Computed values

- BaCdGa2Zn (space group I-4m2): r2SCAN E_form -0.39 eV per atom
- AgGaSe2 (space group P42/m), keeping the AgAlSe2 lattice: PBEsol GH 3.45 GPa, Young's modulus E in the Hill approximation 9.43 GPa, elastic stiffness coefficient c11 17.13 GPa, elastic stiffness coefficient c12 6.15 GPa, elastic stiffness coefficient c13 6.26 GPa
- Y4ZnPdAu2Al8 (space group Cm), -3% uniaxial strain along [001]: PBEsol DOS near EF (about ±0.4 eV) 0.363 states/eV per atom, strain energy 8.632 meV per atom, axial stress under uniaxial loading (tensile positive) -5.077 GPa
- C8H10ClN3O (space group P-1): BEEF-vdW calculated band gap 2.73 eV
- Mg2Sn2STe3 (space group P4mm): LAK spectral reflectance at 589 nm 31.65 %, index of refraction at 589 nm 3.009, index of refraction at 193 nm 1.469, extinction coefficient at 193 nm 1.910
- Au4Ca2GaGe3 (space group P-4m2), under 2 GPa: r2SCAN (remark: doubtful: the average over energy may be far from the value at the Fermi level itself, and can even change the other way) DOS near EF (about ±0.2 eV) 0.382 states/eV per atom
- Li2SiSrTe4 (space group I-42m): HSE12s calculated band gap 1.26 eV
- AgCuGeHgTe4 (space group I-4), uniaxial strain ε = +1.6% along [110]: PET-OMAD-S (machine-learned potential) strain energy 0.968 meV per atom, axial stress under uniaxial loading (tensile positive) 0.686 GPa
- CuIrMoW (space group Pmm2): SCAN (remark: doubtful: it includes the strain energy of another functional's geometry) E_form -0.05 eV per atom
- Na2MgZrSeS3 (space group C2/m), C2/m order with 50% unlike pairs: PET-OMAD-S (machine-learned potential) mean atomic volume 20.5 A^3/atom
- GeMnZr (space group I4/mmm), uniaxial strain ε = +2.25% along [001]: PBEsol net magnetic moment μ 0.61 μB per atom
- Bi2TeSeS (space group C2/m): PBEsol+D3(BJ) E_form -0.44 eV per atom